Calculated properties

Within GGA-PBE, CsCl-type TiCo is found to have a mean atomic volume of 13.2 Å3/atom.

Within r²SCAN, SiGe in R3m, rhombohedral ((11-20) in-plane biaxial strain of +1%, no out-of-plane cell relaxation) (remark: doubtful) is found to have a CBM effective mass of 0.28 m₀.